DFT results

RPBE//r2SCAN+rVV10 predicts that the reaction BuCCH → C6H9* + H* (by C-H scission; BuCCH = 1-hexyne) on Ru(0001) (clean surface) (lateral cell area: 1.01 nm²) (remark: not checked against measurements) has a reaction energy (from the separated reactants to the adsorbed products) of -1.84 eV.